With DFT (r2SCAN), we obtain for As$_3$CrMo (space group No. 12) a Mo 4d PDOS per atom integrated over occupied states of 5.4, an occupied Mo 4d band centre relative to E$_F$ of -2.63 eV, a Cr 3d PDOS per atom integrated over occupied states of 5.1, an occupied Cr 3d band centre relative to E$_F$ of -2.20 eV, an As 4s PDOS per atom integrated over occupied states of 1.6 and an occupied As 4s band centre relative to E$_F$ of -11.19 eV.
With r²SCAN+rVV10, we obtain for C$_8$H$_8$Br$_2$CoN$_2$S$_2$ (space group No. 15) a N 2p PDOS per atom integrated over occupied states of 3.8, a band center ε_2p − E$_{VBM}$ of occupied N states of -6.79 eV, a H 1s PDOS per atom integrated over occupied states of 0.6, a band center ε_1s − E$_{VBM}$ of occupied H states of -7.17 eV, a Co 3d PDOS per atom integrated over occupied states of 7.4 and a band center ε_3d − E$_{VBM}$ of occupied Co states of -2.19 eV.
With r²SCAN+rVV10, we obtain for AuRhSb$_6$ (space group No. 12) a Rh 4d PDOS per atom integrated over occupied states of 8.4, an occupied Rh 4d band centre relative to E$_F$ of -3.28 eV, an Au 5d PDOS per atom integrated over occupied states of 9.5, an occupied Au 5d band centre relative to E$_F$ of -5.68 eV, a Sb 5s PDOS per atom integrated over occupied states of 1.7 and an occupied Sb 5s band centre relative to E$_F$ of -9.76 eV.
Calculations on AlCsF$_6$V (space group No. 74) with r²SCAN+U yield a F 2p PDOS per atom integrated over occupied states of 5.7 and a band center ε_2p − E$_{VBM}$ of occupied F states of -6.94 eV.
With DFT (r2SCAN), we obtain for CeRh$_2$Si$_2$ (space group No. 139) a Si 3p PDOS per atom integrated over occupied states of 2.7 and an occupied Si 3p band centre relative to E$_F$ of -3.78 eV.
With DFT (r2SCAN), we obtain for Ni$_9$Sn$_2$W (space group No. 123) a W 5d PDOS per atom integrated over occupied states of 5.0, an occupied W 5d band centre relative to E$_F$ of -4.16 eV, a Ni 3d PDOS per atom integrated over occupied states of 8.9, an occupied Ni 3d band centre relative to E$_F$ of -2.33 eV, a Sn 5s PDOS per atom integrated over occupied states of 1.4 and an occupied Sn 5s band centre relative to E$_F$ of -8.94 eV.
Calculations on CaO$_6$PV (space group No. 14) with DFT (r2SCAN) yield a V 3d PDOS per atom integrated over occupied states of 2.9, a band center ε_3d − E$_{VBM}$ of occupied V states of -3.38 eV, a P 3p PDOS per atom integrated over occupied states of 1.0, a band center ε_3p − E$_{VBM}$ of occupied P states of -5.03 eV, an O 2p PDOS per atom integrated over occupied states of 4.9 and a band center ε_2p − E$_{VBM}$ of occupied O states of -2.60 eV.
With r²SCAN+rVV10, we obtain for Ba2(H2PO3)2(C2O4) (space group C2/c) a Ba 5p PDOS per atom integrated over occupied states of 6.0, a band center ε_5p − E$_{VBM}$ of occupied Ba states of -9.96 eV, a H 1s PDOS per atom integrated over occupied states of 0.7, a band center ε_1s − E$_{VBM}$ of occupied H states of -4.80 eV, a C 2p PDOS per atom integrated over occupied states of 1.9 and a band center ε_2p − E$_{VBM}$ of occupied C states of -6.13 eV.
Calculations on Ga$_8$PtSc$_2$ (space group No. 123) with DFT (r2SCAN) yield a Ga 4p PDOS per atom integrated over occupied states of 2.1 and an occupied Ga 4p band centre relative to E$_F$ of -4.08 eV.
With DFT (r2SCAN), we obtain for Ag$_5$Ba$_2$In$_4$ (space group No. 69) a Ba 5p PDOS per atom integrated over occupied states of 6.0, an occupied Ba 5p band centre relative to E$_F$ of -14.25 eV, an Ag 4d PDOS per atom integrated over occupied states of 9.8, an occupied Ag 4d band centre relative to E$_F$ of -5.08 eV, an In 5s PDOS per atom integrated over occupied states of 1.4 and an occupied In 5s band centre relative to E$_F$ of -5.64 eV.
Calculations on CrCu$_2$Se$_4$Tl$_2$ (space group No. 12) with DFT (r2SCAN) yield a Tl 6s PDOS per atom integrated over occupied states of 1.9, an occupied Tl 6s band centre relative to E$_F$ of -4.98 eV, a Tl 6p PDOS per atom integrated over occupied states of 1.0, a Cu 3d PDOS per atom integrated over occupied states of 9.7, an occupied Cu 3d band centre relative to E$_F$ of -2.41 eV and a Cr 3d PDOS per atom integrated over occupied states of 4.7.
With DFT (r2SCAN), we obtain for MnPd$_9$V$_2$ (space group No. 123) a V 3d PDOS per atom integrated over occupied states of 3.7, an occupied V 3d band centre relative to E$_F$ of -1.99 eV, a Mn 3d PDOS per atom integrated over occupied states of 5.4, an occupied Mn 3d band centre relative to E$_F$ of -3.03 eV, a Pd 4d PDOS per atom integrated over occupied states of 9.3 and an occupied Pd 4d band centre relative to E$_F$ of -2.96 eV.
With DFT (r2SCAN), we obtain for Y5Zr3Ni16As12 (space group P-62m) an Y 4d PDOS per atom integrated over occupied states of 2.3, an occupied Y 4d band centre relative to E$_F$ of -3.15 eV, a Zr 4d PDOS per atom integrated over occupied states of 3.3, an occupied Zr 4d band centre relative to E$_F$ of -3.12 eV, a Ni 3d PDOS per atom integrated over occupied states of 8.9 and an occupied Ni 3d band centre relative to E$_F$ of -2.09 eV.
With r²SCAN+rVV10, we obtain for P$_4$Sr (space group No. 14) a P 3p PDOS per atom integrated over occupied states of 3.7 and a band center ε_3p − E$_{VBM}$ of occupied P states of -3.89 eV.
Calculations on GeIn$_2$MgN$_4$ (space group No. 121) with DFT (r2SCAN) yield an In 5s PDOS per atom integrated over occupied states of 0.8, a band center ε_5s − E$_{VBM}$ of occupied In states of -5.84 eV, an In 5p PDOS per atom integrated over occupied states of 1.0, a band center ε_5p − E$_{VBM}$ of occupied In states of -2.84 eV, a Ge 4s PDOS per atom integrated over occupied states of 1.0 and a band center ε_4s − E$_{VBM}$ of occupied Ge states of -9.86 eV.
With DFT (r2SCAN), we obtain for AlLa$_5$O$_{13}$Si$_2$ (space group No. 6) a Si 3p PDOS per atom integrated over occupied states of 0.8, a band center ε_3p − E$_{VBM}$ of occupied Si states of -4.11 eV, an O 2p PDOS per atom integrated over occupied states of 4.9 and a band center ε_2p − E$_{VBM}$ of occupied O states of -2.10 eV.
With DFT (r2SCAN), we obtain for GaS$_2$Sc$_6$Se$_3$ (space group No. 12) a Sc 3d PDOS per atom integrated over occupied states of 1.9, an occupied Sc 3d band centre relative to E$_F$ of -3.04 eV, a Ga 4s PDOS per atom integrated over occupied states of 1.3, an occupied Ga 4s band centre relative to E$_F$ of -6.41 eV, a Ga 4p PDOS per atom integrated over occupied states of 2.7 and an occupied Ga 4p band centre relative to E$_F$ of -1.58 eV.
Calculations on MgNi3B2 (space group P6422) with DFT (r2SCAN) yield a Ni 3d PDOS per atom integrated over occupied states of 8.8, an occupied Ni 3d band centre relative to E$_F$ of -2.62 eV, a B 2p PDOS per atom integrated over occupied states of 2.9 and an occupied B 2p band centre relative to E$_F$ of -4.78 eV.
Calculations on Ca2Ag3Ge (space group Fmmm) with DFT (r2SCAN) yield an Ag 4d PDOS per atom integrated over occupied states of 9.9, an occupied Ag 4d band centre relative to E$_F$ of -4.91 eV, a Ge 4s PDOS per atom integrated over occupied states of 1.7, an occupied Ge 4s band centre relative to E$_F$ of -8.22 eV, a Ge 4p PDOS per atom integrated over occupied states of 3.8 and an occupied Ge 4p band centre relative to E$_F$ of -2.02 eV.
Calculations on Ba$_3$Bi$_2$O$_8$ (space group No. 166) with DFT (r2SCAN) yield an O 2p PDOS per atom integrated over occupied states of 5.1 and a band center ε_2p − E$_{VBM}$ of occupied O states of -1.20 eV.
Calculations on Ag$_4$BaGe$_2$ (space group No. 65) with DFT (r2SCAN) yield a Ba 5p PDOS per atom integrated over occupied states of 6.0, an occupied Ba 5p band centre relative to E$_F$ of -13.45 eV, an Ag 4d PDOS per atom integrated over occupied states of 9.8, an occupied Ag 4d band centre relative to E$_F$ of -4.88 eV, a Ge 4s PDOS per atom integrated over occupied states of 1.6 and an occupied Ge 4s band centre relative to E$_F$ of -8.46 eV.
Calculations on As$_2$MnZr$_6$ (space group No. 189) with DFT (r2SCAN) yield an As 4p PDOS per atom integrated over occupied states of 3.8 and an occupied As 4p band centre relative to E$_F$ of -3.80 eV.
With DFT (r2SCAN), we obtain for Rb2PbSi3O9 (space group P63/m) a Si 3p PDOS per atom integrated over occupied states of 0.9, a band center ε_3p − E$_{VBM}$ of occupied Si states of -4.15 eV, an O 2p PDOS per atom integrated over occupied states of 5.1 and a band center ε_2p − E$_{VBM}$ of occupied O states of -2.35 eV.
With r²SCAN+rVV10, we obtain for BaBi$_3$Pt (space group No. 31) a Bi 6p PDOS per atom integrated over occupied states of 3.5 and an occupied Bi 6p band centre relative to E$_F$ of -2.85 eV.
Calculations on PPtTm (space group No. 187) with DFT (r2SCAN) yield a Tm 5d PDOS per atom integrated over occupied states of 2.1, an occupied Tm 5d band centre relative to E$_F$ of -3.35 eV, a Pt 5d PDOS per atom integrated over occupied states of 8.9, an occupied Pt 5d band centre relative to E$_F$ of -4.15 eV, a P 3p PDOS per atom integrated over occupied states of 3.8 and an occupied P 3p band centre relative to E$_F$ of -4.28 eV.
With DFT (r2SCAN), we obtain for Co2Ni8Pd (space group C2/m) a Co 3d PDOS per atom integrated over occupied states of 7.7, an occupied Co 3d band centre relative to E$_F$ of -2.99 eV, a Ni 3d PDOS per atom integrated over occupied states of 8.8, an occupied Ni 3d band centre relative to E$_F$ of -2.29 eV, a Pd 4d PDOS per atom integrated over occupied states of 9.3 and an occupied Pd 4d band centre relative to E$_F$ of -3.76 eV.
Calculations on CuCoMn4S8 (space group F-43m) with DFT (r2SCAN) yield a S 3p PDOS per atom integrated over occupied states of 4.8 and an occupied S 3p band centre relative to E$_F$ of -3.88 eV.
Calculations on Ni$_4$YZn$_2$ (space group No. 139) with DFT (r2SCAN) yield an Y 4d PDOS per atom integrated over occupied states of 2.5, an occupied Y 4d band centre relative to E$_F$ of -2.80 eV, a Ni 3d PDOS per atom integrated over occupied states of 9.0, an occupied Ni 3d band centre relative to E$_F$ of -1.62 eV, a Zn 3d PDOS per atom integrated over occupied states of 9.9 and an occupied Zn 3d band centre relative to E$_F$ of -7.30 eV.
Calculations on Cs2Cu2PuO6 (space group C2/m) with r²SCAN+U yield a Pu 5f PDOS per atom integrated over occupied states of 4.8, an occupied Pu 5f band centre relative to E$_F$ of -2.40 eV, an O 2p PDOS per atom integrated over occupied states of 4.8 and an occupied O 2p band centre relative to E$_F$ of -3.18 eV.
Calculations on Au$_4$Ca$_2$InZn$_3$ (space group No. 115) with DFT (r2SCAN) yield an Au 5d PDOS per atom integrated over occupied states of 9.8, an occupied Au 5d band centre relative to E$_F$ of -4.88 eV, a Zn 3d PDOS per atom integrated over occupied states of 10, an occupied Zn 3d band centre relative to E$_F$ of -7.56 eV, an In 5s PDOS per atom integrated over occupied states of 1.6 and an occupied In 5s band centre relative to E$_F$ of -5.66 eV.
Calculations on Au$_4$Cu (space group No. 139) with DFT (r2SCAN) yield a Cu 3d PDOS per atom integrated over occupied states of 9.8, an occupied Cu 3d band centre relative to E$_F$ of -2.54 eV, an Au 5d PDOS per atom integrated over occupied states of 9.8 and an occupied Au 5d band centre relative to E$_F$ of -4.41 eV.
Calculations on B$_2$In$_3$O$_{12}$Ta$_3$ (space group No. 189) with DFT (r2SCAN) yield an In 5s PDOS per atom integrated over occupied states of 1.9, a band center ε_5s − E$_{VBM}$ of occupied In states of -1.50 eV, an In 5p PDOS per atom integrated over occupied states of 0.5, a band center ε_5p − E$_{VBM}$ of occupied In states of -4.13 eV, a Ta 5d PDOS per atom integrated over occupied states of 2.3 and a band center ε_5d − E$_{VBM}$ of occupied Ta states of -5.37 eV.